| crystal | functional | result |
|---|---|---|
| I-43d Bi4Ge3O12(110) on R-3m NaLuS2(10-11) | r²SCAN+rVV10 | ideal work of separation 1.15 J m⁻²; closest atomic contact across the interface 2.08 angstrom; interfacial dipole shift 0.105 eV |
| CoAl(100) with an IrO2(110) overlayer | r²SCAN+rVV10 | ideal work of separation 4.30 J m⁻²; closest atomic contact across the interface 1.72 angstrom; contact potential difference Φ(IrO2) − Φ(CoAl) 2.01 eV |